Calculated properties

* Al$_2$S$_4$Sr in I422, No. 97, gap: HSE06: the Bethe-Salpeter equation (on r2SCAN's bands, from HSE06's gap) first optically allowed excitonic transition energy (using the HSE06 bandgap) 4.80 eV
* CuO$_2$Rb in Cmcm, No. 63, gap: HSE06: the Bethe-Salpeter equation (on r2SCAN's bands, from HSE06's gap) first optically allowed excitonic transition energy (using the HSE06 bandgap) 2.61 eV
* CLi$_2$N$_2$ in R$\bar{3}$m, No. 166, gap: HSE06: the Bethe-Salpeter equation (on r2SCAN's bands, from HSE06's gap) first optically allowed excitonic transition energy (using the HSE06 bandgap) 5.21 eV
* Cl$_3$CsHg in P4/mbm, No. 127, gap: HSE06: the Bethe-Salpeter equation (on r2SCAN's bands, from HSE06's gap) first optically allowed excitonic transition energy (using the HSE06 bandgap) 1.98 eV